Computed values

Calculations on ordered MnSe$_{0.5}$Te$_{0.5}$ in Pmmn, No. 59 (biaxial ε$_{∥}$ = +3%, (001) plane) with r2SCAN (remark: not the ground state) yield a density of electronic states g(E) within roughly 0.2 eV on either side of the Fermi level of 0.102 states/eV per atom, a spin polarisation near the Fermi level of 75.72 %, a max. atomic spin moment m$_{s}$ of 4.525 μ_B, a strain energy per atom of 13.97 meV/atom and an average in-plane stress (tensile positive) of 3.240 GPa.